* 1T-HfS2 in P-3m1, No. 164, Bi incorporated on the Hf sublattice (BiHf), chemical potentials referenced to the elemental phases: HSE06 (remark: a hybrid suits this metal reservoir poorly; not checked against measurements) formation energy (EF = Eg/2) 5.07 eV, q minimizing the formation energy E_f(q) at EF = Eg/2 above the VBM -1 e, formation energy in the 0 charge state with the Fermi level at the valence band maximum 5.69 eV, formation energy in the -1 charge state with the Fermi level at the valence band maximum 6.00 eV
* orthorhombic SrBi2Ta2O9 in Cmc2_1, No. 36, Sn incorporated on the Ta sublattice (SnTa), chemical potentials referenced to the elemental phases: rev-vdW-DF2 with HSE06 band edges (remark: not checked against measurements) formation energy (EF = Eg/2) 5.52 eV, q minimizing the formation energy E_f(q) at EF = Eg/2 above the VBM -1 e
* ordered In0.25Al0.75P in P-43m, No. 215, Ir incorporated on the Al sublattice (IrAl), ordered compound, μi set to the pure elements: rev-vdW-DF2 with HSE06 band edges (remark: not checked against measurements) formation energy (EF = Eg/2) 2.54 eV, q minimizing the formation energy E_f(q) at EF = Eg/2 above the VBM 0.00 e
* ordered AlSb0.125As0.875 in F-43m, No. 216, Sc incorporated on the Al sublattice (ScAl), ordered alloy, 16e site, 4 As neighbours at a mean 2.48 Å, pure elements as reservoirs: HSE06 (remark: a hybrid suits this metal reservoir poorly; not checked against measurements) formation energy (EF = Eg/2) -0.61 eV, q minimizing the formation energy E_f(q) at EF = Eg/2 above the VBM 0.00 e, formation energy in the 0 charge state with the Fermi level at the valence band maximum -0.61 eV
* rhombohedral BaTiO3, Si incorporated on the Ba sublattice (SiBa), chemical potentials referenced to the elemental phases: r2SCAN with HSE06 band edges (remark: not checked against measurements) formation energy (EF = Eg/2) 2.69 eV, q minimizing the formation energy E_f(q) at EF = Eg/2 above the VBM 2 e
* BiSbTe3 in P2/m, No. 10, W incorporated on the Bi sublattice (WBi), ordered compound, μi set to the pure elements: r2SCAN+rVV10 with HSE06 band edges (remark: an unsure finite-size correction; not checked against measurements) formation energy (EF = Eg/2) 1.92 eV, q minimizing the formation energy E_f(q) at EF = Eg/2 above the VBM 0.00 e
* α-As2Te3, K incorporated on the As sublattice (KAs), Wyckoff position 4i, 3-fold coordinated by Te at 2.67 Å on average, Δμi = 0 for all elements (elemental references): r2SCAN+rVV10 with HSE06 band edges (remark: a lower state may be missing; not checked against measurements) formation energy (EF = Eg/2) -1.17 eV, q minimizing the formation energy E_f(q) at EF = Eg/2 above the VBM -2 e
* rhombohedral Bi2Se3 in R-3m, Ga on Bi's site, with the pure elements as reservoirs: rev-vdW-DF2 with HSE06 band edges (remark: not checked against measurements) formation energy (EF = Eg/2) 0.12 eV, q minimizing the formation energy E_f(q) at EF = Eg/2 above the VBM 0.00 e
* c-BN, Pb incorporated on the B sublattice (PbB), chemical potentials referenced to the elemental phases: r2SCAN with HSE06 band edges (remark: not converged with the cell's size; not checked against measurements) formation energy (EF = Eg/2) 14.63 eV, q minimizing the formation energy E_f(q) at EF = Eg/2 above the VBM 1 e
* ordered Ga0.125Al0.875N in Cm, No. 8, Sc incorporated on the Al sublattice (ScAl), ordered alloy, Wyckoff position 2a, coordinated by 4 N at an average distance of 1.90 Å, chemical potentials referenced to the elemental phases: r2SCAN with HSE06 band edges (remark: not checked against measurements) formation energy (EF = Eg/2) 0.12 eV, q minimizing the formation energy E_f(q) at EF = Eg/2 above the VBM 0.00 e
* rocksalt PbS, interstitial Ar atom (Ar_i), chemical potentials referenced to the elemental phases: HSE06 (remark: a lower state may be missing; not checked against measurements) formation energy (EF = Eg/2) 3.42 eV, q minimizing the formation energy E_f(q) at EF = Eg/2 above the VBM 0.00 e, formation energy in the 0 charge state with the Fermi level at the valence band maximum 3.42 eV
* rhombohedral LiNbO3 in R3c, No. 161, Pt incorporated on the Li sublattice (PtLi), chemical potentials referenced to the elemental phases: r2SCAN with HSE06 band edges (remark: not checked against measurements) formation energy (EF = Eg/2) 3.71 eV, q minimizing the formation energy E_f(q) at EF = Eg/2 above the VBM 3 e
* MgZnO2 in Pmc21, F on O's site, an ordered alloy, on the 2a site with 2 Mg + 2 Zn neighbours at a mean 1.98 Å, with the pure elements as reservoirs: HSE06 (remark: not checked against measurements) formation energy (EF = Eg/2) -1.48 eV, q minimizing the formation energy E_f(q) at EF = Eg/2 above the VBM 1 e, formation energy in the +1 charge state with the Fermi level at the valence band maximum -3.41 eV
* ordered Mg0.125Zn0.875Se in F-43m, No. 216, Sr incorporated on the Mg sublattice (SrMg), ordered compound, μi set to the pure elements: r2SCAN with HSE06 band edges (remark: not converged with the cell's size; not checked against measurements) formation energy (EF = Eg/2) 0.10 eV, q minimizing the formation energy E_f(q) at EF = Eg/2 above the VBM 0.00 e
* rocksalt PbSe, interstitial Zn atom (Zn_i), chemical potentials referenced to the elemental phases: rev-vdW-DF2 with HSE06 band edges (remark: a lower state may be missing; not checked against measurements) formation energy (EF = Eg/2) 0.63 eV, q minimizing the formation energy E_f(q) at EF = Eg/2 above the VBM 2 e
* ordered Mg0.25Zn0.75Se in P-43m, No. 215, Ti incorporated on the Zn sublattice (TiZn), ordered compound, μi set to the pure elements: r2SCAN with HSE06 band edges (remark: not checked against measurements) formation energy (EF = Eg/2) -0.28 eV, q minimizing the formation energy E_f(q) at EF = Eg/2 above the VBM 1 e
* stibnite Sb2S3 in Pnma, No. 62, interstitial Li atom (Li_i), chemical potentials referenced to the elemental phases: rev-vdW-DF2 with HSE06 band edges (remark: a lower state may be missing; not checked against measurements) formation energy (EF = Eg/2) -1.71 eV, q minimizing the formation energy E_f(q) at EF = Eg/2 above the VBM 1 e
* monoclinic As2Se3 in P21/c, Re on As's site, on the 4e site with 3 Se neighbours at a mean 2.43 Å, with the pure elements as reservoirs: r2SCAN+rVV10 with HSE06 band edges (remark: a lower state may be missing; not checked against measurements) formation energy (EF = Eg/2) 2.14 eV, q minimizing the formation energy E_f(q) at EF = Eg/2 above the VBM 0.00 e
* alpha-Sb2Te3, interstitial Mn atom (Mn_i), chemical potentials referenced to the elemental phases: rev-vdW-DF2 with HSE06 band edges (remark: an unsure finite-size correction; a lower state may be missing; not checked against measurements) formation energy (EF = Eg/2) 0.81 eV, q minimizing the formation energy E_f(q) at EF = Eg/2 above the VBM 2 e
* ordered Ga0.5Al0.5Sb in P-4m2, No. 115, Se incorporated on the Sb sublattice (SeSb), ordered compound, μi set to the pure elements: r2SCAN+rVV10 with HSE06 band edges (remark: not checked against measurements) formation energy (EF = Eg/2) -0.46 eV, q minimizing the formation energy E_f(q) at EF = Eg/2 above the VBM 1 e
* ordered In0.125Al0.875N in Cm, No. 8, Sc incorporated on the In sublattice (ScIn), ordered compound, μi set to the pure elements: HSE06 (remark: a hybrid suits this metal reservoir poorly; not checked against measurements) formation energy (EF = Eg/2) -3.67 eV, q minimizing the formation energy E_f(q) at EF = Eg/2 above the VBM 0.00 e, formation energy in the 0 charge state with the Fermi level at the valence band maximum -3.67 eV
* YAl3N4 in Cm, Pb on Y's site, an ordered alloy, with the pure elements as reservoirs: HSE06 (remark: a hybrid suits this metal reservoir poorly; not checked against measurements) formation energy (EF = Eg/2) 4.47 eV, q minimizing the formation energy E_f(q) at EF = Eg/2 above the VBM 1 e, formation energy in the +1 charge state with the Fermi level at the valence band maximum 2.60 eV
* ordered In0.5Al0.5P in P-4m2, No. 115, O incorporated on the P sublattice (OP), chemical potentials referenced to the elemental phases: HSE06 (remark: not checked against measurements) formation energy (EF = Eg/2) -1.25 eV, q minimizing the formation energy E_f(q) at EF = Eg/2 above the VBM -1 e, formation energy in the +1 charge state with the Fermi level at the valence band maximum -2.30 eV, formation energy in the -1 charge state with the Fermi level at the valence band maximum -0.11 eV
* cubic Sc2O3 in Ia-3, No. 206, interstitial W atom (W_i), chemical potentials referenced to the elemental phases: HSE06 (remark: a lower state may be missing; a hybrid suits this metal reservoir poorly; not checked against measurements) formation energy (EF = Eg/2) 4.67 eV, q minimizing the formation energy E_f(q) at EF = Eg/2 above the VBM 3 e, formation energy in the +5 charge state with the Fermi level at the valence band maximum -8.21 eV, formation energy in the +4 charge state with the Fermi level at the valence band maximum -6.25 eV, formation energy in the +3 charge state with the Fermi level at the valence band maximum -3.90 eV, formation energy in the +2 charge state with the Fermi level at the valence band maximum -0.83 eV